## CaNi2In2 (C2/m, no. 12), (001) surface plane, film 9.7 angstroms in thickness
rev-vdW-DF2 results
work function: 4.2 eV